Simulation summary

| Crystal | Symmetry | System | Method | Remark | ΔH_f [eV per atom] | expt. |
|---|---|---|---|---|---|---|
| BiGaSe2Te | R3m | - | PBE+D3(BJ) | - | -0.31 | - |
| zirconium tungsten carbide (Zr4WC5) | R-3m, #166 | - | r²SCAN+rVV10 | doubtful: it includes the strain energy of another functional's geometry | -0.85 | - |
| PbSi4C7 | P-6 | - | MACE-MPA-0 (machine-learned potential) | doubtful: it includes the strain energy of another functional's geometry | 0.69 | - |
| yttrium gallium nitride (YGa5N6) | P3m1, #156 | - | PET-MAD-S 1.6 (machine-learned potential) | - | -0.74 | - |
| barium iron oxide (BaFe2O4) | Cm, #8 | - | PBE+U | - | -2.18 | - |
| intermetallic LaBi2Pb | P4/mmm, #123 | - | DFT (PBEsol) | - | -0.58 | - |
| intermetallic MgCo6Ga6 | P6/mmm, #191 | - | SCAN | doubtful: it includes the strain energy of another functional's geometry | -0.21 | - |
| Sr6SnGeO2 | Pmma | Pmma order with 67% unlike pairs | DFT (PBEsol) | - | -1.53 | - |
| hexagonal BiK3 | P6_3/mmc, #194 | - | DFT (r2SCAN) | - | -0.41 | formation enthalpy = -226.5 kJ/mol, or -0.5869 eV/atom |
| strontium titanium hafnium oxide (Sr2TiHfO6) | P4/mmm, #123 | - | DFT (PBEsol) | - | -3.36 | - |
| Cu2SiO4 | I-42m | - | SCAN | doubtful: it includes the strain energy of another functional's geometry | -1.60 | - |
| BiSbSTe2 | R3m, #160 | - | DFT-LDA | - | -0.20 | - |